DFT results

r²SCAN gives GaCo2Fe8 (C2/m, no. 12) a compression modulus of 175 GPa.